| Crystal | Case | Method | Net spin on all the Mg atoms [electrons] | Net spin on all the O atoms [electrons] | Net spin on all the Sc atoms [electrons] |
|---|---|---|---|---|---|
| periclase (magnesium oxide) | complex formed by Sc on the Mg site and Sc on the Mg site ($\mathrm{Sc_{Mg}}$–$\mathrm{Sc_{Mg}}$), charge 0, spin 1, about D2h symmetry | DFT-HSE06 | 0.13 | 0.37 | 1.50 |